DFT results

Formula, Case, Method, Remark, Thermochemical threshold energy at 0 K [eV]
the gas-phase dissociative ionization e⁻ + SiMe2F2 → SiMeF2 + CH3⁺ + 2 e⁻, -, r²SCAN-D4//ωB97X-D3(BJ), not checked against measurements, 14.02
GeHF2⁺ formation from gas-phase GeHF3 (e⁻ + GeHF3 → GeHF2⁺ + F + 2e⁻), -, B2GP-PLYP-D3(BJ)//ωB97X-D3(BJ), not checked against measurements, 14.42
gas-phase dissociative electron attachment e⁻ + Rh(acac) → Rh + acac⁻, acac: acetylacetonato, ωB97M-V//ωB97X-D3(BJ), not checked against measurements; a ground state's spin is unsure; spin-contaminated; an atom's spin-orbit lowering may be too small, 0.75
the gas-phase dissociative electron attachment e⁻ + B(OH) → B + OH⁻, -, r²SCAN-D4//ωB97X-D3(BJ), not checked against measurements, 5.02
reaction C2HCl3(g) + e⁻ → CCl2⁺(g) + CHCl(g) + 2e⁻, parent molecule: trichloroethylene, CCSD(T)//ωB97X-D3(BJ), a ground state's spin is unsure; spin-contaminated, 14.98
gas-phase dissociative electron attachment e⁻ + Ta(NtBu)(NMe2)3 → Ta(NMe2)3 + NtBu⁻, -, PBE0-D3(BJ)//ωB97X-D3(BJ), not checked against measurements, 5.92
reaction GaF3(CO)(g) + e⁻ → GaF3⁺(g) + CO(g) + 2e⁻, -, PBE0-D3(BJ)//ωB97X-D3(BJ), not checked against measurements, 14.18
the gas-phase dissociative electron attachment e⁻ + Si(allyl)Me3 → SiMe3⁻ + allyl, -, PBE0-D3(BJ)//ωB97X-D3(BJ), not checked against measurements, 2.36
gas-phase dissociative electron attachment e⁻ + AlMeBr2 → AlMeBr + Br⁻, -, ωB97M-V//ωB97X-D3(BJ), not checked against measurements, 1.14
gas-phase dissociative ionization e⁻ + SiF3(StBu) → SiF3⁺ + StBu + 2 e⁻, -, r²SCAN-D4//ωB97X-D3(BJ), not checked against measurements, 13.14
the gas-phase dissociative electron attachment e⁻ + SiHFI2 → SiFI2⁻ + H, -, CCSD(T)//ωB97X-D3(BJ), not checked against measurements, 0.64
gas-phase ion-pair formation e⁻ + SiH2(OMe) → SiH2⁻ + OCH3⁺ (rearranged) + e⁻, -, r²SCAN-D4//ωB97X-D3(BJ), not checked against measurements, 9.90
dissociative attachment process e + SnH3Br → H + SnH2Br⁻ in the gas phase, -, ωB97M-V//ωB97X-D3(BJ), not checked against measurements, 0.52
the gas-phase dissociative ionization e⁻ + MoCl2Br2 → MoCl2Br + Br⁺ + 2 e⁻, -, ωB97M-V//ωB97X-D3(BJ), not checked against measurements, 14.34
gas-phase dissociative electron attachment e⁻ + GaMeBr2 → GaMeBr⁻ + Br, -, PBE0-D3(BJ)//ωB97X-D3(BJ), not checked against measurements, 1.88
gas-phase ion-pair formation e⁻ + (CH2SiH2)3 → C3H11Si3⁺ (SMILES [CH]1[SiH2]C[SiH2]C[SiH2]1) (rearranged) + H⁻ + e⁻, "parent molecule: 1,3,5-trisilacyclohexane", PBE0-D3(BJ)//ωB97X-D3(BJ), not checked against measurements, 9.26
dissociative electron attachment to gas-phase AsHF yielding H⁻ and AsF, -, ωB97M-V//ωB97X-D3(BJ), not checked against measurements, 2.02
dissociative electron attachment to gas-phase PbH4 yielding H⁻ and PbH3, -, B2GP-PLYP-D3(BJ)//ωB97X-D3(BJ), not checked against measurements, 2.24
gas-phase reaction e + AsHI → AsH + I⁺ + 2e, -, PBE0-D3(BJ)//ωB97X-D3(BJ), not checked against measurements, 12.52
the gas-phase dissociative ionization e⁻ + SnMeCl2 → SnMeCl + Cl⁺ + 2 e⁻, -, PBE0-D3(BJ)//ωB97X-D3(BJ), not checked against measurements, 15.56
the gas-phase dissociative ionization e⁻ + Si(nPr)F2 → SiF2⁺ + nPr + 2 e⁻, -, CCSD(T)//ωB97X-D3(BJ), not checked against measurements, 12.38
gas-phase reaction e + CHFBrI → CHFI + Br⁺ + 2e, -, ωB97M-V//ωB97X-D3(BJ), -, 14.41
reaction SiF3(NCO)(g) + e⁻ → SiF3⁺(g) + NCO⁻(g) + e⁻, -, PBE0-D3(BJ)//ωB97X-D3(BJ), not checked against measurements, 11.18
the gas-phase ion-pair formation e⁻ + Pt(CO)2(PF3) → Pt(CO)(PF3)⁻ + CO⁺ + e⁻, -, r²SCAN-D4//ωB97X-D3(BJ), not checked against measurements, 14.07
gas-phase dissociative electron attachment e⁻ + ZnMe(SiH3) → Zn(SiH3)⁻ + CH3, -, PBE0-D3(BJ)//ωB97X-D3(BJ), not checked against measurements, 1.66
gas-phase dissociative electron attachment e⁻ + SiMe3(SMe) → SiMe3⁻ + SMe, -, B2GP-PLYP-D3(BJ)//ωB97X-D3(BJ), not checked against measurements, 3.04
W(CO)4(PH3)⁻ + CO⁺ ion-pair channel of gas-phase W(CO)5(PH3) under electron impact, -, ωB97M-V//ωB97X-D3(BJ), not checked against measurements, 14.43
gas-phase dissociative electron attachment e⁻ + HfCpH2 → HfH2⁻ + Cp, -, B2GP-PLYP-D3(BJ)//ωB97X-D3(BJ), not checked against measurements; spin-contaminated, 4.47
the gas-phase ion-pair formation e⁻ + CF3CHFCHF2 → CF3CHFCHF⁺ + F⁻ + e⁻, "parent molecule: 1,1,1,2,3,3-hexafluoropropane", B2GP-PLYP-D3(BJ)//ωB97X-D3(BJ), not checked against measurements, 10.55
gas-phase dissociative ionization e⁻ + ZrCpF3 → ZrF3 + Cp⁺ + 2 e⁻, -, r²SCAN-D4//ωB97X-D3(BJ), not checked against measurements, 12.21
dissociative attachment process e + SbOCl3 → Cl + SbOCl2⁻ in the gas phase, -, CCSD(T)//ωB97X-D3(BJ), not checked against measurements, -1.33
BF3⁻ + H2O⁺ ion-pair channel of gas-phase BF3(OH2) under electron impact, -, PBE0-D3(BJ)//ωB97X-D3(BJ), not checked against measurements, 13.16